Crystal, Space group, System, expt., Method, Result
potassium thallium selenide (KTlSe), P3m1, -, -, r2SCAN+rVV10, K_0 19 GPa
zinc tantalum niobium oxide (ZnTaNbO6), P1, "gap: HSE06, wavelength: 589, thickness: 500", -, "r2SCAN with independent particles and HSE06's gap, at long wavelengths", long-wavelength refractive index (IPA) 2.02; static birefringence Δn (IPA) 0.217
titanium tantalum oxide (TiTaO4), Cmm2, -, -, r²SCAN, crystal density 7.22 g/cc; formation energy ΔE_cp relative to the most competing phases 19 meV/atom; cohesive energy (E_coh) 7.13 eV atom⁻¹; Fermi-level density of states 0.15 per eV per atom
La-Ni-Bi compound La2NiBi6, P-4m2, -, -, GGA-PBEsol, K_0 58 GPa
titanium dioxide, P-31m, -, "TiO2 (rutile, P42/mnm): electronic permittivity 7 (single crystal, direction not clearly stated)", HSE, high-frequency dielectric constant 6.30; frequency of the lowest Γ-point optical mode -119 cm^-1; highest Γ-point phonon frequency including LO–TO splitting 805 cm^-1
strontium vanadium fluoride (SrVF5), P21/c, -, -, Boltzmann equation in r2SCAN+U, "relative contribution of phonon coherences to the lattice thermal conductivity at 300 K (BTE, r2SCAN+U) 48.00 %; mean phonon Γ/ω (r2SCAN+U, 300 K) 4.7 %"
Ge2B2O7, C2/m, -, -, HSE, volume per atom 8.4 Å3/atom
B22P3S4, P-3m1, -, -, "r2SCAN with the gap of HSE06, with independent particles", maximum principal long-wavelength index of refraction 2.55; E_0 (Wemple-DiDomenico model) 7.9 eV
CaBe2N2, I4/mcm, -, -, TASK, calculated min. direct gap minus E_g (TASK mGGA) 0.11 eV
strontium gallium silicide (SrGa5Si), P4/mmm, (100) surface plane, -, r²SCAN, surface energy σ 0.34 J/m²
Cu3Cd6In3Sn2S14, P1, -, -, a switching path (energies and Berry phases in r2SCAN+rVV10), ideal switching field 31.3 MV/cm
BeZrTe, P-3m1, -, -, r²SCAN, net magnetization 0.00 μ_B/atom
WTe7O24, R-3, -, -, r²SCAN, volume per atom 11.7 Å3/atom
lutetium hafnium nitride (Lu2Hf2N3), C2/m, -, -, r²SCAN, modulus of rigidity 123 GPa; elastic modulus (E) 301 GPa
tetragonal perovskite TiSnO3, -, -, -, DD-RSH-CAM with spin-orbit coupling, calculated DD-RSH-CAM minimum direct gap minus fundamental gap 0.87 eV
Mo8O15N, P1, -, -, r²SCAN, net magnetization 0.00 μ_B/atom